DFT results

r2SCAN gives rhombohedral Li4Tm3YS8 in R-3m, #166 an electron mass m* in the basal (ab) plane of 0.48 m_e and a m_e* along c of 0.61 m_e.